isolated slab with 5 metal-atom layers built from bulk non-polar Pbcn Hf₀.₅Zr₀.₅O₂ in the (111) orientation, hkl relative to a 4.9 Å × 5.7 Å × 5.2 Å cell, alternating Hf and Zr cation planes, each surface covered with 1 HF per 48 Å² cell / r2SCAN+rVV10 (remark: not checked against measurements; it may have no barrier to the lower form; sensitive to the arrangement of H; only metastable) / mean bond length of F bound to 1 cation (at the face with the lower vacuum level) 1.96 Å / mean Bader charge of F bound to 1 cation (at the face with the lower vacuum level) -0.73 e / mean cation–O bond length for 2-coordinate O on the lower-vacuum-level side 1.97 Å / average Bader charge QB of oxygen with 2 neighbouring cations at the face where the vacuum level is lower -1.25 e / mean cation–O bond length for 3-coordinate O on the lower-vacuum-level side 2.12 Å / average Bader charge QB of oxygen with 3 neighbouring cations at the face where the vacuum level is lower -1.35 e
free-standing brookite TiO₂(010) slab with 6 cation layers, indexed with a = 9.2 Å, b = 5.4 Å, c = 5.1 Å, coverage of 2 HF per 47 Å² on each surface / r2SCAN+rVV10 (remark: not checked against measurements; sensitive to the arrangement of H) / mean bond length of F bound to 1 cation (at the face with the higher vacuum level) 1.79 Å / mean Bader charge of F bound to 1 cation (at the face with the higher vacuum level) -0.64 e / mean cation–O bond length for 2-coordinate O on the higher-vacuum-level side 1.82 Å / mean Bader charge qB of oxygen with 2 cation neighbours at the face where the vacuum level is higher -1.09 e / mean cation–O bond length for 3-coordinate O on the higher-vacuum-level side 1.96 Å / mean Bader charge qB of oxygen with 3 cation neighbours at the face where the vacuum level is higher -1.18 e